Calculated properties

Formula, Space group, Theory, m*_pol (electron) [mₑ]
VFe₄AlSi₂, No. 166, r²SCAN, 3.8
RbGe3NbO9, P-6c2, r²SCAN, 4.8